Calculated properties

r2SCAN+rVV10 predicts that the band of the O-H stretch of weakly hydrogen-bonded OH bonded to Si (the higher in wavenumber of 2 such; 2 modes per cell) at the reacting site before the step O-SiMe3* + AlMe3 → O-AlMe2* + SiMe4 (earlier: SiMe3(NMe2) binds at O-H and loses NMe2 as HNMe2) on (101) surface of α-cristobalite SiO2 with 4.9 Q³ silanols/nm² (slab model with a cell area of 1.6 nm²) (remark: not checked against measurements) has an IR intensity per cell with the field normal to the surface of 2.1 km/mol.
r2SCAN predicts that Zr on Hf's site next to interstitial H in HfO2 (space group Pca21) (charge -1, C1 symmetry, local vibrational mode: the 2nd highest of 3) has a harmonic frequency shift on replacing the defect's hydrogen with deuterium of -374.6 cm^-1 and a harmonic H/D frequency ratio with the defect's H replaced by D of 1.386.